Simulation summary

NHNH(a) → NHN(a) + H(a) on the Ir(100) facet by RPBE//rev-vdW-DF2 (remark: not checked against measurements) → reaction energy E_rxn, non-interacting separate adsorbates 0.12 eV
the reaction N2O* → N2* + O* on Rh(111) precovered with 3.0 CH2CHCH2 per nm², 1.01 nm² cell by RPBE//rev-vdW-DF2 (remark: not checked against measurements) → reaction energy E_rxn, non-interacting separate adsorbates -2.36 eV